DFT results

clean (111) surface of copper, surface Cu atom (bonded to 9 Cu, and to O of the adsorbate; 0.1 Å above the adsorbate-free surface's top heavy atom) beside intact adsorbed CF3COOH, 1.14 nm⁻² coverage; r2SCAN on r2SCAN+rVV10 geometries; ground-state Bader charge of Cu: 0.17 e; Bader charge of Cu with the core hole (hole charge included): 0.67 e